Q: What does RPBE//r²SCAN+rVV10 give for the etch step (*Si)SiBr3 + HF(g) + H2O(g) → *SiH + H2O(g) + SiBr3F(g) (HF breaking the last Si-Si back bond, with H2O as the proton's relay) on Si(111):H with one H per top Si (surface area of 1.15 nm² per cell) (remark: r2SCAN+rVV10 missed its lab check on barriers; a higher saddle may lie on the way; the saddle covers only a later part of the step; the saddle covers only part of the step)?
A: The energy barrier of the back reaction from the adsorbed products is 3.02 eV.

Q: What does RPBE//r²SCAN+rVV10 give for the etch step (*O)2SiF2 + HF(g) + NH3(g) → (*O)SiF3 + *OH + NH3(g) (HF breaking the Si-O back bond, with NH3 as the proton's relay) on amorphous SiO2 with 4.1 F per nm² (at the Si that starts bonded to F at 1.56, F at 1.58, O at 1.60 and O at 1.61 Å, whose 1.61 Å bond breaks, 1.45 nm² cell) (remark: r2SCAN+rVV10 missed its lab check on barriers; a barrierless path may exist; a higher saddle may lie on the way; one patch of a glass that a learned potential made; one site of one small amorphous model; the saddle covers only a later part of the step; the saddle covers only part of the step; the surface is metastable, as it has a lower form)?
A: The energy barrier for the back reaction from the adsorbed product complex is 0.21 eV.

Task: estimate the RPBE//r²SCAN+rVV10 result for the etch step PF3(g) → F (on 1 Hf) + PF2 (on 2 Hf and 1 O) (PF3 breaking its P-F bond) on clean (-111) facet of m-HfO2 (surface area of 1.31 nm² per cell) (remark: not checked against measurements; the path starts from an adduct; the saddle covers only a later part of the step; the saddle covers only part of the step).
Answer: activation barrier in the reverse direction 0.16 eV

Task: estimate the HSE06-D3(BJ)//r²SCAN+rVV10 result for the etch step *Ga + *OH + HF(g) → *Ga-F + H2O(g) (HF turning OH into H2O) on GaN(0001) with three OH and one H2O per four top-layer Ga atoms, one on each (surface area of 1.05 nm² per cell) (remark: not checked against measurements; a higher saddle may lie on the way; the polar slab has an unscreened field; the saddle covers only a later part of the step; the saddle covers only part of the step; the surface is metastable, as it has a lower form).
Answer: energy barrier of the back reaction from the adsorbed products 0.07 eV

Task: estimate the rev-vdW-DF2//r²SCAN+rVV10 result for the etch step *NiCl + *Cl → NiCl2(g) (the Ni is an adatom, and takes Cl from the terrace) on NiAl(110) with 1.1 Cl per nm² on its terrace (0.92 nm² cell) (remark: not checked against measurements; a structure isn't fully relaxed; the saddle may be that of another motion).
Answer: energy barrier of the back reaction from the adsorbed products 0.16 eV

Q: What does r²SCAN+rVV10 give for a Si dangling bond (backed by two Si and one Ge, a centre of the Pb family) near the interface of SiO2 layer on Si0.75Ge0.25(001) strained to match silicon in-plane (0.9 Å into the Si0.75Ge0.25 from interface 1, total charge 0, reaction: Si• + NH3 → Si-NH2 + H) (remark: one path at one site in one model; the bonds that change differ from those named; the released atom ends up bonded, not free; may include a change elsewhere in the stack; the products have a lower arrangement; not checked against measurements)?
A: The energy of the transition state relative to the final state is 0.53 eV.

Q: What does LC-ωPBE give for a Si dangling bond (backed by three Si) near the interface of HfO2/SiO2 on Si(001) (model 2) (0.6 Å into the Si from interface 1, the upper (001) face of Si against SiO2, total charge 0, reaction: Si• + H2 → Si-H + H) (remark: one path at one site in one model; the products have a lower arrangement; the same calculation in HSE06 missed its lab check)?
A: The energy of the transition state relative to the final state is 0.11 eV and the reaction energy, ΔE is 0.96 eV.

Q: What does hybrid DFT (HSE06) give for near-interface oxygen vacancy in a-SiO2/a-InGaZnO4, structural model 2 (6.6 Å into the amorphous InGaZnO4 from interface 1, total charge +2, reaction: H in the O vacancy + H on a nearby anion → the vacancy + H2) (remark: one path at one site in one model; the end is hardly a minimum; not checked against measurements)?
A: The energy of the transition state relative to the final state is 0.00 eV.

Q: What does HSE06-D3(BJ)//r²SCAN+rVV10 with a ωB97M-V cluster correction give for the etch step (*N)2(*NH)SiBr + HF(g) → (*N)2SiBrF···*NH2 (HF adding across the Si-N back bond (to *NH)) on β-Si3N4(0001) with NH2 and NH coverages of 6.0 and 6.0 nm⁻² (simulation cell of 1.50 nm²) (remark: r2SCAN+rVV10 missed its lab check on barriers; a higher saddle may lie on the way; other bonds change too; the product isn't quite the equation's)?
A: The backward activation energy E_a,b is 1.77 eV.

Q: What does hybrid DFT (HSE06) give for three-coordinated Si defect (2 × N, 1 × O neighbors) near the interface of Si(001) with Si4O5N2 (4.1 Å into the amorphous Si4O5N2 from interface 1, total charge 0, reaction: Si• + NH3 → Si-NH2 + H) (remark: one path at one site in one model; the bonds that change differ from those named; not checked against measurements)?
A: The energy of the transition state relative to the final state is 0.18 eV.

Task: estimate the hybrid DFT (HSE06) result for a Si dangling bond (backed by three Si) near the interface of HfO2 on Si(001) (0.6 Å into the Si from interface 1, the upper (001) face of Si against HfO2, total charge 0, reaction: Si-H → bare Si + H in a nearby bond) (remark: one path at one site in one model; the products have a lower arrangement; this method missed its lab check).
Answer: energy of the transition state relative to the final state 0.57 eV and reaction energy, ΔE 1.83 eV

Q: What does rev-vdW-DF2//r²SCAN+rVV10 give for the reaction SiH3* → SiH2* + H* (decomposition of an adsorbed fragment; the group's H moves to a surface Si atom that is three or more bonds from its site, and its Si atom bonds to a surface Si atom that is bonded to its site) at the two atoms of one dimer (Si-SiH3 and Si-H) on otherwise clean silicon (001)-2×1 surface with one germanium atom just beneath the site (A = 2.36 nm² per surface cell) (remark: r2SCAN+rVV10 missed its lab check on barriers; a bare dimer is flat rather than buckled in some state; a spin crossing wasn't calculated; a structure isn't fully relaxed; the product isn't quite the equation's)?
A: The backward barrier from an intermediate is 0.31 eV.